## Cd₂MgBeTe₄ [P-42m], (001) in-plane biaxial strain of +0.8%
PET-OMAD-S (machine-learned potential) results
average volume per atom: 30.7 Å³ per atom

## C₃S₂ [Cmce]
r2SCANh results
calculated energy band gap: 2.84 eV

## Zn₂Sr [Imma], using the SrAl₂ cell parameters
DFT-HSE06 results
calculated energy band gap: 0.00 eV

## Nb₂W₅Ta [I4/mmm]
AM05 results
average volume per atom: 16.3 Å³ per atom

## As₂Te₅ [Fdd2]
DFT-r2SCAN results
remark: doubtful: it relaxed to a cell whose proportions differ from the given one's by over 8%
average volume per atom: 43.6 Å³ per atom

## Ru₃Nb₂Ti [P4/mmm]
DFT-PBEsol results
compression modulus: 249 GPa

## InCoIrLu [F-43m]
optB86b-vdW results
formation energy: -0.39 eV per atom

## IrFe₃Sc₂ [R-3m]
DFT-r2SCAN results
net spin moment: 1.10 Bohr magnetons per atom

## W₅Nb₂ [R-3m], (0001) in-plane biaxial strain of +1%
DFT-r2SCAN results
D(E) averaged from about 0.2 eV below to about 0.2 eV above EF: 0.369 states/eV per atom
ΔE vs. the undeformed cell: 4.141 meV/atom
mean biaxial stress (tension positive): 4.219 GPa

## Zr7Cr [Cmmm]
DFT-r2SCAN results
average volume per atom: 21.7 Å³ per atom

## TaAgO₃ [C2/m], (010) in-plane biaxial strain of +0.8%
DFT-r2SCAN results
remark: without LO-TO splitting
highest-frequency Γ mode without LO–TO splitting: 921 cm⁻¹

## HgAu₂GeS₂Se₂ [C2]
r2SCAN+rVV10 results
electron band mass: 0.34 mₑ